Computed values

Within HSE06 with spin-orbit coupling, on the junction's k-mesh, SnGaInBeAs$_4$ (space group I$\bar{4}$, No. 82) is found to have a theoretical band gap of the junction's crystal, with spin-orbit coupling of 1.08 eV.
Within HSE06 with spin-orbit coupling, on the junction's k-mesh, chalcopyrite SnMgAs$_2$ (donors: 5, acceptors: 5, bias: 0.3) is found to have a theoretical band gap of the junction's crystal, with spin-orbit coupling of 1.16 eV.